{"formula": "TS2 structure on the Mo–O cleavage pathway of MoO2(OH)-OMoO2OH (a molecular model of MoO3) reacting with HBr in water", "case": "3 further explicit waters, etchant at 1 mol/L, its parts already together, a path on which the metal first binds the new group; at this point: Mo-O breaks", "xc": "ωB97M-V/SMD//B3LYP-D4", "remark": "the vibrations don't confirm a saddle", "Wiberg index of the scissile Mo–O bond to the leaving group": 0.04, "IAO charge on the leaving O [e]": -0.59}
{"formula": "CF2 on unpassivated, bare Nb(110)", "case": "associative (non-dissociative) adsorption at 0.81 nm⁻²", "xc": "r2SCAN+rVV10", "remark": "at best metastable, as a reacted form is lower in r2SCAN+rVV10", "net Bader charge of the adsorbate [e]": -1.08, "Φ(with adsorbate) − Φ(without adsorbate) [eV]": 0.02}
{"formula": "amorphous phase of In-Ga-Zn-O with 1:3:6 cation stoichiometry", "case": "Zn atom (bonded to 5 O at 1.90 to 2.32 Å), undefected host, quenched structure no. 7", "xc": "r2SCAN with semicore states", "remark": "such values missed their lab check; a learned potential made the glass; the sign means little, as η is near 1", "⁶⁷Zn C_Q [MHz]": -13.7}
{"formula": "amorphous In-Ga-O with In:Ga = 2:1", "case": "O atom (bonded to 3 In and 1 Ga; 3.30 Å from the defect) at an O vacancy (charge 0; the missing O was bonded to 2 In and 2 Ga; nearest metals Ga at 1.6 Å, In at 2.1 Å, Ga at 2.2 Å, In at 2.4 Å and Ga at 3.4 Å)", "xc": "HSE06 on r2SCAN geometries", "remark": "such values missed their lab check; a learned potential made the glass; the structure isn't a minimum in HSE06", "C_Q(¹⁷O) [MHz]": -3.05}
{"formula": "(Lu, Ta) co-doped anatase TiO2 (1 Lu_Ti + 1 Ta_Ti in 16 f.u.)", "case": "cell relaxed to zero stress, most favorable configuration found, in space group Pm", "xc": "r2SCAN+rVV10", "remark": "not checked against measurements", "average bond length d_av of Ti [Å]": 1.949, "effective number of neighbours coordinating titanium": 5.9, "average bond length d_av of Lu [Å]": 2.107, "effective number of neighbours coordinating lutetium": 5.8, "average bond length d_av of Ta [Å]": 1.961, "effective number of neighbours coordinating tantalum": 5.8}
{"formula": "CoSi", "sg": "P213", "case": "I trapped at a vacancy of Co, I next to 6 Co and 7 Si, one Si atom moved from its own site to a site of Co", "xc": "r2SCAN", "remark": "not checked against measurements; the small cell strains the interstitial, raising its energy", "interstitial I–vacancy binding energy without zero-point correction (positive = attractive) [eV]": 3.56, "E_bind(I_i–vacancy) incl. ZPE (attraction positive) [eV]": 3.56}
{"formula": "SiH3SiH2SiH2* on Si-terminated IrSi(011) (b < a < c) at a preadsorbed Cl coverage of 8.9 nm⁻²", "case": "simulation cell of 1.57 nm² in the surface plane", "xc": "r2SCAN+rVV10//rev-vdW-DF2", "remark": "the same calculation in rev-vdW-DF2 missed its lab check on clean surfaces", "formation energy relative to SiH4(g) and H2(g) [eV]": -1.14}
{"formula": "bixbyite In2O3", "case": "N(O)–Zn(In), charge +2, spin 1, on the In site with 6 O at a mean 2.19 Å, about C1 symmetry, nucleus: O with 1 N at 1.26 Å, 1.26 Å from the atom with the most spin", "xc": "r2SCAN on HSE06 geometries", "nuclear quadrupole coupling constant of ¹⁷O [MHz]": -7.48, "Voronoi spin population of the atom [electrons]": 0.567}
{"formula": "Ge(100)(2×1) with 0.5 ML OH and 0.5 ML H paired on each dimer, with OH confined to one side of the row", "case": "surface Ge atom (bonded to H and 2 Ge, and to F of the adsorbate; 1.6 Å below the adsorbate-free surface's top heavy atom) beside reacted ClF3 (split into ClF (with no bond to the surface) and 2 × F (on Ge)), θ = 0.78 nm⁻²", "xc": "r2SCAN ΔSCF on r2SCAN+rVV10 geometries", "remark": "a 3p hole stands in for the 3d one; other products may be lower", "BE(Ge 3d5/2) relative to E_vac of the surface prior to adsorption (single-line experimental calibration) [eV]": 34.56, "binding energy offset of the germanium 3d5/2 photoemission peak from the substrate's own peak [eV]": 0.72, "Ge 3d5/2 XPS shift due to initial-state effects, measured from the substrate's own peak [eV]": 0.24, "final-state component of the Ge 3d5/2 CLS (referenced to the substrate line) [eV]": 0.48}
{"formula": "Si(OH)3-Si(SiH3)2GeH3/H2O etch reaction (SiGe cluster model, Si-Si bond breaking, aqueous)", "case": "3 additional explicit water molecules, pure water, associative mechanism", "xc": "LC-ωPBE-D3(BJ)/SMD//B3LYP-D4", "remark": "this method missed its lab check; the change with temperature is unreliable", "log₁₀(k_TST/s⁻¹) per bond (pure H₂O, 80 °C)": -1.2, "log₁₀(k_TST/s⁻¹) per bond (pure H₂O, 160 °C)": 0.0}
{"formula": "amorphous In-Ga-O with In:Ga = 1:1", "case": "O atom (neighbours Ga at 1.89 Å (which has 4 O), Ga at 1.89 Å (4 O), Ga at 1.98 Å (5 O)), pristine, quenched model 7, 1 eV broadening, energies calibrated against the measured ZnO peak", "xc": "r2SCAN with half a core hole", "remark": "not checked against measurements; a learned potential made the glass", "maximum cross-section σ_max of the 1st of 3 O K-edge absorption peaks [Mb]": 1.25, "O K-edge XANES peak height (absolute cross section, 2nd of 3 peaks) [Mb]": 0.99, "maximum cross-section of the 3rd of 3 peaks in the O K-edge absorption spectrum [Mb]": 1.26}
{"formula": "α-quartz SiO2", "case": "Mg(Si)–Li(i), charge 0, spin 1/2, about C1 symmetry, nucleus: Si with 4 O at 1.59 to 1.67 Å, 1.67 Å from the atom with the most spin", "xc": "HSE06", "Voronoi spin population of the atom [electrons]": -0.010, "site-projected net spin of s character (PAW sphere) [electrons]": -0.004, "atomic p spin population ρ_p (PAW sphere) [electrons]": -0.010, "d-projected spin magnetization within the atom's PAW sphere [electrons]": -0.001}
{"formula": "Cu substituting for Ti at the Σ13 (510)[001] symmetric tilt grain boundary in rock-salt TiN", "case": "substituting for Ti 0.5 Å from the boundary plane, one solute atom per 0.91 nm²", "xc": "r2SCAN", "remark": "not checked against measurements", "segregation energy from substitutional solution in the TiN bulk (negative when the solute is bound) [eV]": -0.68}
{"formula": "SrZrO3 in the perovskite structure with 1 La and 1 N substituting for Sr and O, respectively, per 8 f.u.", "case": "minimum-energy configuration among those sampled, fully optimized, Pm symmetry, a ≤ b ≤ c in pseudocubic notation, monodomain, clamped-cell response at 0 K", "xc": "r2SCAN+rVV10 with PBEsol's Born charges and ε∞", "remark": "this method missed its lab check; the cell is polar, so this may be a frozen ferroelectric's response", "lowest principal static dielectric constant": 33.7, "intermediate principal value of the static permittivity tensor": 36.6, "largest eigenvalue of the static dielectric tensor": 38.5}
{"formula": "Si dangling bond (backed by two C and one O) with added H near the interface of SiO2 on 3C-SiC(001)", "case": "0.7 Å into the 3C-SiC from interface 1", "xc": "r2SCAN", "remark": "one site in one model; a lower structure may be missing; the same calculation in HSE06 missed its lab check", "binding energy (positive if bound) relative to interstitial H 3.5 Å into the 3C-SiC (Fermi level at the VBM of 3C-SiC) [eV]": 1.39, "binding energy (positive if bound) relative to interstitial H 3.5 Å into the 3C-SiC (Fermi level at mid-gap of 3C-SiC) [eV]": 3.11, "binding energy (positive if bound) relative to interstitial H 3.5 Å into the 3C-SiC (Fermi level at the CBM of 3C-SiC) [eV]": 3.40}
{"formula": "the aqueous equilibrium [Ti(C6H5O2)(OH)(H2O)4]²⁺ ⇌ [Ti(C6H4O2)(OH)(H2O)4]⁺ + H⁺", "case": "ligand, in any protonation state: catecholate", "xc": "ωB97M-V/SMD//B3LYP-D4 with no outer waters and a literature proton hydration energy", "remark": "this method missed its lab check; the method's mean absolute error on like measurements is 4.1 log units", "pKa (25 °C)": -5.2, "Δ_rG⦵(25 °C) [kJ/mol]": -29.8}
{"formula": "Ta", "sg": "P42/mnm, no. 136", "case": "He(i) defect, alternative low-energy site, He coordinated by 4 Ta, 1.83 Å from the nearest ideal Ta position", "xc": "PBEsol on rescaled r2SCAN geometries", "remark": "not checked against measurements", "energy relative to the most stable r2SCAN site (He with 4 Ta neighbors) excluding zero-point energy [eV]": -0.02}
{"formula": "SiMe3(NHSiMe3) adsorbed on fluorinated rutile TiO2(110), with 5.2 terminal F and 5.2 bridging F per nm²", "case": "associative (non-dissociative) adsorption at 0.87 nm⁻²", "xc": "RPBE-D3//r2SCAN+rVV10", "remark": "not checked against measurements; the gap nearly closes, so it's sensitive to the cell and method; depends on the slab's thickness; the surface is metastable, as it has a lower form; at best metastable, as a reacted form is lower in r2SCAN+rVV10", "E_ad (negative values indicate attraction to the surface) [eV]": -0.84}
{"formula": "C", "sg": "Fd-3m, no. 227", "case": "Pt(C) defect, charge -1, spin 3/2, about Td symmetry, nucleus: C with 3 C at 1.49 Å and 1 Pt at 1.88 Å, 1.88 Å from the atom with the most spin, mean of 4 alike", "xc": "HSE06", "A(¹³C) principal value (smallest in magnitude) [MHz]": -1.79, "principal ¹³C hyperfine coupling constant of intermediate magnitude [MHz]": -1.79, "A(¹³C) principal value (largest in magnitude) [MHz]": 31.7, "core polarisation term of the ¹³C isotropic HFCC [MHz]": -14.3}
{"formula": "ZrO2:(Y,Mo) in the polar Pca2₁ phase, on 6.25% and 3.12% of cation sites respectively", "case": "stress-free cell, one SQS of composition Zr29Y2MoO64, uniform +P to -P reversal, polar ↔ spacer layers", "xc": "r2SCAN", "remark": "the same calculation in r2SCAN+rVV10 missed its lab check; real films switch at far lower fields", "forward-switching intrinsic E_c, from the steepest gradient of the energy–polarization path [MV/cm]": 6.9, "homogeneous-switching coercive field from the path's steepest slope, backward [MV/cm]": 7.1}
{"formula": "surface-fluorinated rutile-type SnO2(110) with an areal F density of 9.3 nm⁻²", "case": "top Sn atom (originally bonded to 5 O and 1 F) carrying 2 NH3, lateral cell area of 1.29 nm²", "xc": "r2SCAN+rVV10", "remark": "a state may be metastable; sensitive to the slab's thickness", "net Bader charge on the Sn atom [e]": 2.55, "sum of the Bader charges of the ligands [e]": 0.30, "outward shift of the Sn atom [Å]": 0.26, "length of the shortest bond between Sn and a surface atom [Å]": 2.09, "residual coordination number of the Sn atom to the surface": 5}
{"formula": "[Bi(NH2OH)(OH)(H2O)5]²⁺ dissolved in water", "case": "capped octahedral, singlet, ligand bound by 1 amine N, protonated at O on N; ligand, in any protonation state: hydroxylamine", "xc": "B3LYP-D4/C-PCM with 12 explicit outer waters", "Bi–N(ligand amine) distance (mean) [Å]": 2.524, "Bi–O(H) bond length (avg.) [Å]": 2.217, "Bi–water bond distance (avg.) [Å]": 2.580, "number of hydrogen bonds donated to outer-sphere water molecules": 12, "number of H-bonds accepted by the solute from the outer waters": 5}
{"formula": "amorphous In-Zn-O with In:Zn = 1:1", "case": "O atom (bonded to 1 In and 2 Zn; 3.52 Å from the defect) at an O vacancy (charge 0; the missing O was bonded to 1 In and 2 Zn; nearest metals In at 1.2 Å, Zn at 1.8 Å, Zn at 1.8 Å, In at 3.4 Å and Zn at 3.5 Å)", "xc": "HSE06 on r2SCAN geometries", "remark": "such values missed their lab check; a learned potential made the glass", "C_Q(¹⁷O) [MHz]": 4.25}
{"formula": "hydroxylated monoclinic HfO2(001), with 7.6 bridging OH per nm²", "case": "C atom (in C9H24HfN3; bonded to 3 H and N; one of 3 alike) of the adsorbed product of the step O-H* + Hf(NEtMe)4 → O-Hf(NEtMe)3* + HNEtMe, coverage 0.95 per nm²", "xc": "PBEsol ΔSCF on r2SCAN+rVV10 geometries", "remark": "not checked against measurements; the product may have lower forms", "C 1s CLS referenced to C bonded to 3 H and N in free Hf(NMeEt)4, average of 4 like atoms [eV]": -0.73}
{"formula": "gaseous IrO(OH)", "case": "name: hydroxooxoiridium", "xc": "binary-encounter-Bethe (BEB) theory on G0W0 levels//ωB97X-D3(BJ)", "remark": "not checked against measurements", "70 eV total electron ionisation (EI) cross-section [Å²]": 9.46, "100 eV total electron ionisation (EI) cross-section [Å²]": 9.44, "200 eV total electron ionisation (EI) cross-section [Å²]": 7.88, "500 eV total electron ionisation (EI) cross-section [Å²]": 4.84, "1000 eV total electron ionisation (EI) cross-section [Å²]": 2.99}
{"formula": "reactant complex (RC) for MoF5 + CH3CH(CH3)OH → Mo(CH3CH(CH3)O)F4 + HF (protolysis, gas phase)", "case": "spin multiplicity 2", "xc": "PBE0-D3(BJ)//ωB97X-D3(BJ)", "remark": "not checked against measurements", "H(298 K) − ΣH(free reactants, 298 K) [kJ/mol]": -102.4}
{"formula": "Si2H6 on Si-terminated TaSi2(10-12) with 7.9 preadsorbed CH3 per nm²", "case": "simulation cell of 1.53 nm² in the surface plane", "xc": "optB88-vdW//rev-vdW-DF2", "remark": "the same calculation in rev-vdW-DF2 missed its lab check on clean surfaces; the surface itself rearranges; an adsorbed state may be short-lived; it may split as it lands; an adsorbate has partly split; the layer has a lower arrangement that the search missed; it binds differently on the clean surface", "coverage-induced change in adsorption energy from the clean surface (positive if weaker) [eV]": 0.77}
{"formula": "polar o-phase ZrO2 (Pca21, No. 29) with anion-site fractions of 1.56% N and 1.56% Cl", "case": "lowest unconstrained ferroelectric switching pathway identified for 32 f.u., Zr32O62NCl supercell, zero external stress", "xc": "r2SCAN+rVV10", "V_TS per cation [Å^3]": 34.30, "calculated band gap E_g (at the transition state) [eV]": 4.26}
{"formula": "Ru(0001) covered by a quarter monolayer of hcp-hollow O in a (2×2) structure", "case": "band of the C-H stretch of CH bonded to two C and Ru (8 modes per cell) at the reacting site after the step RuCp2 → C10H9Ru* + H* (RuCp2 dissociates at a C-H bond of a ring), lateral cell size 1.0 nm²", "xc": "rev-vdW-DF2", "remark": "such values missed their lab check in r2SCAN+rVV10; the product may have lower forms", "intensity-weighted band centre (harmonic) [cm⁻¹]": 3140}
{"formula": "reaction Al(dmap)(CH3)2* → Al(dmap)(CH3)* + CH3* on Al-terminated Ni2Al3(10-11)", "case": "dmap: 1-dimethylamino-2-propoxide", "xc": "harmonic transition-state theory on optB88-vdW//rev-vdW-DF2", "remark": "the same calculation in rev-vdW-DF2 missed its lab check on barriers; the saddle has no imaginary mode on a rigid slab", "log10(k_1/s⁻¹), forward step, T = 200 °C": 7.9, "log10(k_1/s⁻¹), forward step, T = 300 °C": 8.6, "log10(k_1/s⁻¹), forward step, T = 400 °C": 9.0, "log10 k_b (s⁻¹ per site, unit coverages) at 300 °C": 1.5, "log10 of the probability of reaction per surface impingement from the gas at 300 °C": 0.0}
{"formula": "TiSi", "sg": "Pnma, no. 62", "case": "Zr(Ti) defect", "xc": "r2SCAN", "Bader charge on Zr [e]": 1.32, "Zr magnetic moment [Bohr magnetons]": 0, "relaxation volume [Å^3]": 6.5, "nearest Zr–Si separation [Å]": 2.62, "nearest Zr–Ti separation [Å]": 3.19}
{"formula": "AbA BaB AbA-stacked WS2/MoS2/WS2 heterotrilayer", "case": "sites labeled bottom to top, uppercase for anions and lowercase for cations, strained to the same lattice parameter", "xc": "rev-vdW-DF2", "remark": "not checked against measurements; this method probably binds layers somewhat too strongly", "interlayer E_bind (per interface) [meV Å⁻²]": 22.80}